First-principles data

According to r2SCAN meta-GGA, an O atom (bonded to 1 In, 1 Ga and 2 Zn; 3.79 Å from the defect) at an O vacancy holding two H (charge +2; as one H on metal and a hydroxyl; the missing O was bonded to 2 In, 1 Ga and 1 Zn; nearest metals Zn at 2.0 Å, Ga at 2.1 Å, In at 2.6 Å, In at 2.7 Å and Ga at 3.3 Å) in low-density amorphous InGaZnO4 (4.75 g/cm³) (remark: not checked against measurements; a learned potential made the glass; without the cell's charged background, about 0.2 eV higher per unit of positive charge; with the core hole its sign may differ) has an O 1s BE shift (initial state only) vs. mean O BE of the defect-free film of 0.10 eV and an O 1s binding energy shift in the initial-state approximation, relative to the same atom without the defect of 0.07 eV.